Simulation summary

hexagonal lanthana (space group P-3m1), Zn_La defect, net spin 2 μB at charge +1 and 1 μB at charge 0
functional: DD-r²SCAN
remark: the same atoms are lower as another defect; the host itself traps this carrier about as well
donor level (1+/0) above E_v: 1.18 eV
donor level (1+/0) below E_c: 4.85 eV

wurtzite Al0.75Sc0.25N co-doped with Zn (2.08% of cation sites) and Zr (2.08% of cation sites), stress-free, one quasi-random Al34Sc12ZrZnN48 cell
functional: r²SCAN+rVV10
V/N_cation: 22.69 Å3
c-to-a ratio: 1.552
mean wurtzite u value: 0.3911